Computed values

Formula & Space group & System & Method & Remark & Result \\
\hline
the aqueous cleavage of the Sn-O bond of Sn(OH)3-OSn(OH)3 (a cluster model of SnO2) by H3PO4 & - & no further explicit waters, etchant at 1 mol/L, a path on which the metal first binds the new group & LC-ωPBE-D3(BJ)/SMD//B3LYP-D4 & this method missed its lab check; in ωB97M-V/SMD it lies below a neighboring minimum, so is no barrier from that side; includes the metal's uptake of water; the metal may hold too few waters; forms with a further bridge, which can be much lower, were left out & Gibbs free energy of the fourth transition state (Sn-O bond cleavage) relative to the separated reactants at 25 °C -14.8 kJ/mol \\
Ru & P6$_3$/mmc & Br atom adsorption on the (0001) surface, Br adsorbed in an hcp hollow at the close-packed B-type step ({111}-like microfacet) and coordinated to 1 edge and 2 terrace Ru, one adsorbate per 8.1 Å of step, unreconstructed stepped (01-19) surface, alternating A- and B-type steps, average terrace width 10.5 Å & PBEsol & - & vertical position with respect to the bulk-terminated step edge (positive upward) 1.97 angstrom; signed horizontal distance from the ideal, unrelaxed step edge (downhill positive) -1.48 angstrom; minimum Br-Ru distance 2.54 angstrom \\
wurtzite GaN & P63mc & Ca on Ga's site next to Mn on Ga's site, net spin 2 μB at charge +1 and 3 μB at charge 0 & HISS & such barriers missed their lab check, and real ones can be far lower & Marcus barrier for electron capture in charge state +1 2.10 eV; classical barrier to hole trapping by the defect in charge state 0, from configuration-coordinate curves 0.02 eV; activation barrier for capture of a hole at charge 0, Marcus model 0.00 eV \\
reaction Ti(N(CH3)2)3Cp(g) + SiH3N(CH3)2(g) → TiSi(s) + HN(CH3)2(g) + 3 CH3NCH2(g) + 5/2 C2H4(g) & - & - & optB88-vdW//rev-vdW-DF2 & this method missed its lab check, putting depositions too far uphill & E$_{elec}$(products) − E$_{elec}$(reactants) 4.60 eV; reaction free energy at 200 °C with each gas at 1 bar 1.03 eV; reaction free energy at 300 °C with each gas at 1 bar 0.32 eV; reaction free energy at 400 °C with each gas at 1 bar -0.37 eV \\
an extra O atom in amorphous Cu50Zr50 & - & in one cell, at the most stable site, with nearby atoms Zr 2.26, Zr 2.26, Zr 2.30, Zr 2.34, Zr 2.37, Zr 2.40 Å away, without zero-point energy & r²SCAN & not checked against measurements; a site's energy may be too low, if the glass itself settled; a most stable site has a host atom moved to another place, and a lower one may have been missed; a learned potential made the glass & energy of solution per solute atom at the most favorable site with respect to gas-phase triplet O$_2$ -5.83 eV \\
SiH3(NMe2) adsorbed on Si(111), with one F on each top Si atom & - & 0.87 intact molecules per nm² & r²SCAN+rVV10 & an idealized termination & closest nonbonded contact between adsorbate Si and surface F 2.93 angstrom; largest Δr(Si–H) upon adsorption 0.030 angstrom; largest Δr(Si–N) upon adsorption -0.015 angstrom \\
one He atom on free-standing monolayer 1H-MoS2 with a vacancy of one Mo and all its six S neighbours & - & in its physisorption well & rev-vdW-DF2 on r²SCAN+rVV10 geometries & - & M$_{tot}$ (spin) 6 Bohr magnetons \\
a-Ga-Zn-O (cation ratio Ga:Zn = 1:1) & - & O atom (bonded to 3 Ga; 3.62 Å from the defect) at an O vacancy (charge +2; the missing O was bonded to 3 Ga; nearest metals Ga at 1.8 Å, Ga at 1.8 Å, Ga at 2.3 Å, Zn at 3.3 Å and Zn at 3.4 Å) & HSE06 on r²SCAN geometries & such values missed their lab check; a learned potential made the glass; includes a lasting rearrangement of the glass & C_Q(¹⁷O) 6.06 MHz \\